Computed values

At the r2SCAN meta-GGA level, TiMo2Al2 in P4/mbm shows an electronic density of states near the Fermi level (within about 0.2 eV) of 0.317 states/eV per atom, a G_VRH of 114.6 GPa, an E_Hill of 282.6 GPa, a stiffness matrix element C11 of 307.4 GPa, a stiffness matrix element C12 of 113.4 GPa and a stiffness matrix element C13 of 107.6 GPa.

In experiments on FeNi3 (Cu3Au type, Pm-3m), the ordered moment is 2.99 μB (for Fe, ordered state). In experiments on FeNi3 (Pm-3m), the magnetic anisotropy constant is -0.0025 MJ/m³ (slowly cooled, ordered). According to GGA-PBEsol, FeNi₃ in I4/mmm, No. 139 has an electronic density of states near the Fermi level (within about 0.2 eV) of 1.000 states/eV per atom, a Fermi velocity averaged over the Fermi surface of 2.386 10⁵ m/s, a near-E_F spin polarization of -66.36 %, a maximum atom-resolved spin moment of 2.744 Bohr magnetons, a MAE (positive for easy axis) of -0.063 meV per atom and a K_u of -0.952 MJ/m³.

According to HSE06 hybrid DFT, AgCu₃Ga₃ in I4mm, No. 107 has an electronic density of states near the Fermi level (within about 0.2 eV) of 0.234 states/eV per atom.

At the r²SCAN+rVV10 level, Ru₂Ta₂C₃ in C2/m, No. 12 (fixed Cr₂Ta₂C₃ cell) shows an electronic density of states near the Fermi level (within about 0.2 eV) of 0.461 states/eV per atom.

At the r2SCAN meta-GGA level, LaPtAu₂ in C2/c, No. 15 shows an electronic density of states near the Fermi level (within about 0.2 eV) of 0.368 states/eV per atom.

At the GGA-PBEsol level, TiCo₂Si₆ in P-3m1, No. 164 shows an electronic density of states near the Fermi level (within about 0.2 eV) of 0.355 states/eV per atom.

At the r2SCAN meta-GGA level, Fe3CoPdMn in P3m1 (at 20 GPa) shows an electronic density of states near the Fermi level (within about 0.2 eV) of 0.544 states/eV per atom, a near-E_F spin polarization of -58.69 % and a maximum atom-resolved spin moment of 3.444 Bohr magnetons.

At the OFR2 level, Fe₂PtNiSi₄ in Amm2, No. 38 shows an electronic density of states near the Fermi level (within about 0.2 eV) of 0.465 states/eV per atom, a near-E_F spin polarization of -49.52 % and a maximum atom-resolved spin moment of 1.351 Bohr magnetons.

At the mBEEF level, CaCoGe in P4/nmm, No. 129 (remark: doubtful: it relaxed to a cell whose proportions differ from the given one's by over 8%) shows an electronic density of states near the Fermi level (within about 0.2 eV) of 0.520 states/eV per atom.

At the GGA-PBEsol level, Ir₂Rh₃Ag in P3m1, No. 156 ([0001] axis strained uniaxially by +1.5%) shows an electronic density of states near the Fermi level (within about 0.2 eV) of 1.237 states/eV per atom, an elastic strain energy of 3.077 meV per atom and an applied uniaxial stress (σ > 0 for tension) of 4.657 GPa.

At the BLYP level, TiTaFePt in F-43m, No. 216 (fixed TiTaFeCo cell) shows an electronic density of states near the Fermi level (within about 0.2 eV) of 1.151 states/eV per atom, a Fermi velocity averaged over the Fermi surface of 3.377 10⁵ m/s, a near-E_F spin polarization of 1.44 % and a maximum atom-resolved spin moment of 1.397 Bohr magnetons.

According to HSE06 hybrid DFT, W₂Ru₃Ni in Cm, No. 8 (+1.2% isotropic strain within the (100) plane) has an electronic density of states near the Fermi level (within about 0.2 eV) of 0.727 states/eV per atom, an elastic strain energy of 4.718 meV per atom and a mean biaxial stress (tension positive) of 4.732 GPa.

According to DFT-LDA, Mn2CoS2O4 in Cm (-0.8% uniaxial strain along [010]) has an electronic density of states near the Fermi level (within about 0.2 eV) of 0.416 states/eV per atom, a near-E_F spin polarization of 66.49 % and a maximum atom-resolved spin moment of 2.640 Bohr magnetons.

According to GGA-PBEsol, HgSnZnSe₃ in P3m1, No. 156 has an electronic density of states near the Fermi level (within about 0.2 eV) of 0.221 states/eV per atom.

According to HSE06 hybrid DFT, CoAu2In2 in P3m1 has an electronic density of states near the Fermi level (within about 0.2 eV) of 0.253 states/eV per atom, a near-E_F spin polarization of -11.15 % and a maximum atom-resolved spin moment of 2.038 Bohr magnetons.

According to GGA-PBEsol, Hf₂Cu₂AlSiAs₂ in P-4m2, No. 115 has an electronic density of states near the Fermi level (within about 0.2 eV) of 0.211 states/eV per atom, a G_VRH of 78.54 GPa, an E_Hill of 197.4 GPa, a stiffness matrix element C11 of 238.1 GPa, a stiffness matrix element C12 of 111.1 GPa and a stiffness matrix element C13 of 89.07 GPa.